First-principles data

Ti4VO8 [P1] | r2SCAN+U | number of electrons in occupied 3d states per Ti atom: 2.1 | mean energy of the filled titanium 3d states measured from the valence band edge: -4.53 eV | number of electrons in occupied 3d states per V atom: 3.4 | mean energy of the filled vanadium 3d states measured from the valence band edge: -1.83 eV | number of electrons in occupied 2p states per O atom: 4.9 | mean energy of the filled oxygen 2p states measured from the valence band edge: -5.10 eV
LaRh$_{2}$AsP [P4/nmm, tetragonal] | r2SCAN meta-GGA | number of electrons in occupied 5d states per La atom: 2.2 | barycentre of the filled part of the La 5d band referenced to the Fermi energy: -2.96 eV | number of electrons in occupied 4f states per La atom: 0.2 | barycentre of the filled part of the La 4f band referenced to the Fermi energy: -2.10 eV | number of electrons in occupied 4d states per Rh atom: 8.3 | barycentre of the filled part of the Rh 4d band referenced to the Fermi energy: -3.08 eV
CrAsTe4 [P2/m] | r2SCAN+rVV10 | number of electrons in occupied 5s states per Te atom: 1.9 | barycentre of the filled part of the Te 5s band referenced to the Fermi energy: -11.05 eV | number of electrons in occupied 5p states per Te atom: 4.2 | barycentre of the filled part of the Te 5p band referenced to the Fermi energy: -2.71 eV
AcOs$_{2}$Si$_{2}$ [I4/mmm, tetragonal] | r2SCAN meta-GGA | number of electrons in occupied 6d states per Ac atom: 2.2 | barycentre of the filled part of the Ac 6d band referenced to the Fermi energy: -3.33 eV | number of electrons in occupied 5f states per Ac atom: 0.5 | barycentre of the filled part of the Ac 5f band referenced to the Fermi energy: -3.36 eV | number of electrons in occupied 5d states per Os atom: 7.2 | barycentre of the filled part of the Os 5d band referenced to the Fermi energy: -2.63 eV
BaRuIn$_{2}$Ga [P4/mmm, tetragonal] | r2SCAN meta-GGA | number of electrons in occupied 5p states per In atom: 2.1 | barycentre of the filled part of the In 5p band referenced to the Fermi energy: -2.64 eV | number of electrons in occupied 4s states per Ga atom: 1.3 | barycentre of the filled part of the Ga 4s band referenced to the Fermi energy: -6.28 eV | number of electrons in occupied 4p states per Ga atom: 2.1 | barycentre of the filled part of the Ga 4p band referenced to the Fermi energy: -2.72 eV
Ag$_{5}$I$_{4}$Cl [R3m, rhombohedral] | r2SCAN+rVV10 | number of electrons in occupied 4d states per Ag atom: 9.9 | mean energy of the filled silver 4d states measured from the valence band edge: -3.06 eV | number of electrons in occupied 5p states per I atom: 5.5 | mean energy of the filled iodine 5p states measured from the valence band edge: -2.71 eV | number of electrons in occupied 3p states per Cl atom: 5.6 | mean energy of the filled chlorine 3p states measured from the valence band edge: -3.73 eV
La$_{3}$Ag$_{2}$Au$_{9}$ [Immm, orthorhombic] | r2SCAN meta-GGA | number of electrons in occupied 5d states per Au atom: 9.7 | barycentre of the filled part of the Au 5d band referenced to the Fermi energy: -4.62 eV
Ba$_{2}$NpS$_{6}$ [P4$_{2}$/nmc, tetragonal] | r2SCAN+rVV10 | number of electrons in occupied 5p states per Ba atom: 6.0 | mean energy of the filled barium 5p states measured from the valence band edge: -12.57 eV | number of electrons in occupied 6d states per Np atom: 2.5 | number of electrons in occupied 5f states per Np atom: 4.0 | mean energy of the filled neptunium 5f states measured from the valence band edge: -0.91 eV | number of electrons in occupied 3p states per S atom: 4.7
CsIn3O5 [Pnma] | r2SCAN meta-GGA | number of electrons in occupied 2p states per O atom: 5.0 | mean energy of the filled oxygen 2p states measured from the valence band edge: -1.68 eV
Li$_{2}$YbGeO$_{2}$S$_{2}$ [C2, monoclinic] | r2SCAN meta-GGA | number of electrons in occupied 4p states per Ge atom: 1.2 | mean energy of the filled germanium 4p states measured from the valence band edge: -7.12 eV | number of electrons in occupied 2p states per O atom: 5.1 | mean energy of the filled oxygen 2p states measured from the valence band edge: -6.10 eV | number of electrons in occupied 3p states per S atom: 4.8 | mean energy of the filled sulfur 3p states measured from the valence band edge: -4.88 eV
Hf$_{3}$PtCu$_{2}$Zn$_{3}$ [P$\bar{6}$2m, hexagonal] | r2SCAN meta-GGA | number of electrons in occupied 5d states per Hf atom: 3.3 | barycentre of the filled part of the Hf 5d band referenced to the Fermi energy: -2.29 eV | number of electrons in occupied 5d states per Pt atom: 9.1 | barycentre of the filled part of the Pt 5d band referenced to the Fermi energy: -3.83 eV | number of electrons in occupied 3d states per Cu atom: 9.6 | barycentre of the filled part of the Cu 3d band referenced to the Fermi energy: -3.71 eV
YbPt3Ga2 [P6/mmm] | r2SCAN meta-GGA | number of electrons in occupied 5d states per Yb atom: 1.7 | barycentre of the filled part of the Yb 5d band referenced to the Fermi energy: -4.21 eV | number of electrons in occupied 4f states per Yb atom: 13.8 | barycentre of the filled part of the Yb 4f band referenced to the Fermi energy: -0.31 eV | number of electrons in occupied 5d states per Pt atom: 9.0 | barycentre of the filled part of the Pt 5d band referenced to the Fermi energy: -3.83 eV